DFT results

1. CdZnSn2O6 in R3, +2.25% uniaxial strain along [0001], other dimensions held: MACE-MPA-0 (machine-learned potential) energy relative to the unstrained cell 3.033 meV/atom, uniaxial stress, positive in tension 3.282 GPa
2. MoO3, ultrathin sheet, both in-plane lattice constants changed by +0.5%: PBE energy relative to the unstrained cell 0.145 meV/atom, mean in-plane stress, positive in tension 0.634 N/m
3. ScInN2 in R-3m, No. 166, under biaxial strain of +1.5% in the (0001) plane: PET-OMat-S+D3(BJ) (machine-learned potential) energy relative to the unstrained cell 6.562 meV/atom, mean in-plane stress, positive in tension 5.831 GPa
4. GaIn5N6 in P3m1, No. 156, -2.4% strain applied along the [0001] axis: SevenNet-0 (machine-learned potential) energy relative to the unstrained cell 4.498 meV/atom, uniaxial stress, positive in tension -3.788 GPa
5. B2AsSb in R3m, No. 160, +1% strain applied along the [0001] axis: MACE-MPA-0+D3(BJ) (machine-learned potential) energy relative to the unstrained cell 0.966 meV/atom, uniaxial stress, positive in tension 1.953 GPa
6. ZrNb5 in P2/m, No. 10, -0.75% strain applied along the [010] axis: MACE-MPA-0 (machine-learned potential) energy relative to the unstrained cell 0.167 meV/atom, uniaxial stress, positive in tension -0.376 GPa
7. MgHgZnTe3 in Imm2, -2% uniaxial strain along [010]: PET-OMAD-S (machine-learned potential) energy relative to the unstrained cell 1.667 meV/atom, uniaxial stress, positive in tension -0.825 GPa
8. Mo3S4Se2, ultrathin sheet, both in-plane lattice constants changed by -0.5%: SevenNet-0 (machine-learned potential) energy relative to the unstrained cell 0.734 meV/atom, mean in-plane stress, positive in tension -0.788 N/m
9. Ag2PbO2 in C2/c, +1.5% biaxial strain in the (001) plane: CHGNet 0.3.0 (machine-learned potential) energy relative to the unstrained cell 0.842 meV/atom, mean in-plane stress, positive in tension 0.459 GPa
10. La3FeAl2O9 in P4/mmm, -3% biaxial strain in the (001) plane, other dimensions held: MACE-MPA-0 (machine-learned potential) energy relative to the unstrained cell 31.93 meV/atom, mean in-plane stress, positive in tension -16.27 GPa
11. Pb2ZrTiO6 in P4mm, No. 99, -0.75% strain applied along the [100] axis: PBEsol energy relative to the unstrained cell 0.376 meV/atom, uniaxial stress, positive in tension -1.177 GPa
12. Pb2SnHgTe4 in P4/mmm, No. 123, under biaxial strain of +3% in the (110) plane: PET-MAD-S 1.6 (machine-learned potential) energy relative to the unstrained cell 15.29 meV/atom, mean in-plane stress, positive in tension 2.287 GPa
13. cinnabar HgTe, (0001) in-plane biaxial strain of +1%, no out-of-plane cell relaxation: SevenNet-0 (machine-learned potential) energy relative to the unstrained cell 0.843 meV/atom, mean in-plane stress, positive in tension 0.383 GPa
14. TiMo in Cmmm, -0.5% uniaxial strain along [010]: EAM (force field) (remark: doubtful: it relaxed to a cell whose proportions differ from the given one's by over 8%) energy relative to the unstrained cell 0.286 meV/atom, uniaxial stress, positive in tension -1.107 GPa
15. rock-salt YN, -4.5% strain applied along the [110] axis: MACE-MPA-0 (machine-learned potential) energy relative to the unstrained cell 30.17 meV/atom, uniaxial stress, positive in tension -14.93 GPa
16. PdPtGe in Pm, +1.6% biaxial strain in the (010) plane: PET-OMAD-S (machine-learned potential) energy relative to the unstrained cell 1.943 meV/atom, mean in-plane stress, positive in tension 1.431 GPa
17. CuCo2Ge2 in Pmma, No. 51, under biaxial strain of -0.8% in the (100) plane: MACE-MPA-0 (machine-learned potential) energy relative to the unstrained cell 1.593 meV/atom, mean in-plane stress, positive in tension -2.503 GPa
18. Ba2TiPbO6 in Fm-3m, -1.2% biaxial strain in the (001) plane: PBEsol energy relative to the unstrained cell 4.215 meV/atom, mean in-plane stress, positive in tension -3.816 GPa
19. CdMg3Sn2O8 in Imm2, No. 44, sheared by +2.25% between the [010] and [100] axes: PBEsol energy relative to the unstrained cell 0.728 meV/atom, shear stress 0.843 GPa
20. GeSi2O6 in C2, No. 5, +2.4% strain applied along the [100] axis: rigid-ion Morse (force field) energy relative to the unstrained cell 1.401 meV/atom, uniaxial stress, positive in tension 1.453 GPa
21. Ti2VCN2 in C2/m, No. 12, under biaxial strain of -1.5% in the (100) plane: PBEsol (remark: doubtful) energy relative to the unstrained cell 7.949 meV/atom
22. La2Ir2Ga3Sb3 in Cm, No. 8, under biaxial strain of -1% in the (001) plane: PET-MAD-S 1.6 (machine-learned potential) energy relative to the unstrained cell 1.956 meV/atom, mean in-plane stress, positive in tension -1.298 GPa
23. SrCaSTe in R3m, No. 160, +2% strain applied along the [0001] axis: PBE energy relative to the unstrained cell 1.976 meV/atom, uniaxial stress, positive in tension 1.157 GPa
24. ScGaN2 in P-4m2, No. 115, +4.5% [100] uniaxial strain, lateral dimensions fixed: revPBE energy relative to the unstrained cell 20.08 meV/atom, uniaxial stress, positive in tension 10.14 GPa
25. YSc2In2N5 in R3m, +0.75% uniaxial strain along [1-100]: SevenNet-l3i5+D3(BJ) (machine-learned potential) energy relative to the unstrained cell 0.587 meV/atom, uniaxial stress, positive in tension 1.979 GPa
26. Co3NiSi4 in R3, No. 146, under biaxial strain of -1.5% in the (0001) plane: GFN1-xTB (tight binding) energy relative to the unstrained cell 3.811 meV/atom, mean in-plane stress, positive in tension -3.573 GPa
27. rock-salt AgF, under biaxial strain of -1% in the (110) plane: MACE-MPA-0 (machine-learned potential) energy relative to the unstrained cell -0.002 meV/atom, mean in-plane stress, positive in tension 0.003 GPa
28. Sr4In2PN in Amm2, +2% uniaxial strain along [100], other dimensions held: PET-OMAD-S (machine-learned potential) energy relative to the unstrained cell 2.411 meV/atom, uniaxial stress, positive in tension 1.302 GPa
29. CuPt-ordered Ga2PAs, +2.4% strain applied along the [0001] axis: PBE energy relative to the unstrained cell 5.010 meV/atom, uniaxial stress, positive in tension 3.128 GPa
30. MoB in I41/amd, No. 141, under biaxial strain of +1% in the (100) plane: PET-OMAD-S (machine-learned potential) energy relative to the unstrained cell 3.233 meV/atom, mean in-plane stress, positive in tension 5.054 GPa
31. Na2SrGeS4 in I-42m, No. 121, -1.5% strain applied along the [001] axis: MACE-MPA-0 (machine-learned potential) energy relative to the unstrained cell 0.870 meV/atom, uniaxial stress, positive in tension -0.769 GPa
32. half-Heusler TiPtSn in F-43m, No. 216, (001) in-plane biaxial strain of +3%, no out-of-plane cell relaxation: PBE energy relative to the unstrained cell 29.43 meV/atom, mean in-plane stress, positive in tension 7.811 GPa